Simulation summary

## ordered In0.75Ga0.25P (space group I-42m), temperature: 300
HSE06 results
lattice thermal conductivity in its best direction at 300 K by the Boltzmann equation in HSE06: 46.63 W/(m K)
mean lattice thermal conductivity with one isotope of each element at 300 K by the Boltzmann equation in HSE06: 46.75 W/(m K)
share of the heat-carrying phonons' scattering that is by four-phonon collisions at 300 K by the Boltzmann equation in HSE06: 22.0 %
free path beyond which half of the heat is carried at 300 K by the Boltzmann equation in HSE06: 538.1 nm
lattice thermal conductivity along a at 300 K by the Boltzmann equation in HSE06: 46.63 W/(m K)
lattice thermal conductivity along b at 300 K by the Boltzmann equation in HSE06: 46.63 W/(m K)

## In4As3S(213) surface (space group I-42m)
r²SCAN+rVV10 results
surface energy: 0.49 J/m2

## TlSc (space group P4/mmm)
r2SCAN results
density: 9.03 g/cm³
energy above competing phases: -23 meV/atom
cohesive energy: 3.41 eV/atom
states at Fermi level: 0.59 per eV per atom

## Cd2CaO3 (space group Immm)
HSE06 results
computed least direct gap: 2.42 eV